Computed values

Sn₂SSe (space group I4₁/amd, No. 141), at 2 GPa | PBEsol (remark: without LO-TO splitting) | highest zone-center phonon frequency 176 cm-1
MgAl₂SnO₆ (space group R3, No. 146), +0.5% biaxial strain in the (0001) plane | rigid-ion Morse (force field) | volume 9.8 Å³/atom